DFT results

NbMoS4 in Cm by r2SCAN+D3(BJ) => average distance from Nb to its 6 nearest neighbors 2.451 Å